C9H10BrNO [Cc, #9] / r2SCAN+rVV10 / mean C Bader volume 9.9 Å^3 / mean H Bader volume 6.2 Å^3 / mean O Bader volume 16.6 Å^3 / mean N Bader volume 14.8 Å^3 / mean Br Bader volume 36.4 Å^3